NbCrSe2 in P-6m2, -1% biaxial strain in the (10-10) plane | RPBE (remark: not the ground state) | density of states within about 0.2 eV of the Fermi level 0.364 states/eV per atom | mean Fermi velocity 3.651 10⁵ m/s | spin polarisation near the Fermi level 35.75 % | largest spin moment on one atom 3.662 μB
ZrTa3WC5 in Cm, +0.75% biaxial strain in the (010) plane | GGA-PBEsol | density of states within about 0.2 eV of the Fermi level 0.327 states/eV per atom | energy relative to the unstrained cell 2.455 meV/atom | mean in-plane stress, positive in tension 4.741 GPa
PbSiAs2 in No. 156 | GGA-PBEsol | density of states within about 0.2 eV of the Fermi level 0.346 states/eV per atom | mean Fermi velocity 6.439 10⁵ m/s
TiTaNbC3 in P3m1, +1.5% biaxial strain in the (10-10) plane | LDA | density of states within about 0.2 eV of the Fermi level 0.325 states/eV per atom | energy relative to the unstrained cell 9.433 meV/atom | mean in-plane stress, positive in tension 9.391 GPa
Mn2PtNi intermetallic in No. 47 | RPBE (remark: doubtful) | density of states within about 0.2 eV of the Fermi level 1.483 states/eV per atom | mean Fermi velocity 1.959 10⁵ m/s
Ta2Nb3N5 (tantalum niobium nitride) in No. 166 | AM05 | density of states within about 0.2 eV of the Fermi level 0.462 states/eV per atom
Ge4AlInN2 in No. 187 | GGA-PBEsol | density of states within about 0.2 eV of the Fermi level 0.322 states/eV per atom
TiSSe in No. 156 | r²SCAN | density of states within about 0.2 eV of the Fermi level 0.176 states/eV per atom | mean Fermi velocity 3.550 10⁵ m/s
GdPt2 intermetallic in No. 227 | r²SCAN | density of states within about 0.2 eV of the Fermi level 0.401 states/eV per atom | largest spin moment on one atom 6.802 μB
Ti4Cr2CN in No. 164 | GGA-PBEsol | density of states within about 0.2 eV of the Fermi level 0.688 states/eV per atom | spin polarisation near the Fermi level -7.68 % | largest spin moment on one atom 2.028 μB
Pt in No. 225 | vdW-DF-cx | density of states within about 0.2 eV of the Fermi level 1.828 states/eV per atom | mean Fermi velocity 4.261 10⁵ m/s | shear modulus (Hill average) 56.00 GPa | Young's modulus (Hill average) 157.4 GPa | elastic constant C11 323.0 GPa | elastic constant C12 255.2 GPa; vs experimental value: shear modulus 62.2 GPa, Young's modulus 171 GPa (298 K, commercially pure), C11 347 GPa (fcc), C12 250.7 GPa (cubic, single crystal)
Heusler ZnCo2Ge, at the lattice parameters of FeCo2Ge | GGA-PBE | density of states within about 0.2 eV of the Fermi level 0.683 states/eV per atom | mean Fermi velocity 2.497 10⁵ m/s | spin polarisation near the Fermi level 16.58 % | largest spin moment on one atom 0.070 μB